Hf (hafnium) (space group P63/mmc, No. 194), substitutional Sb (Sb_{Hf}); r2SCAN; local magnetic moment on Sb: 0 Bohr magnetons; Ω_rel: -2.8 Å³; d_min(Sb-Hf): 3.12 Å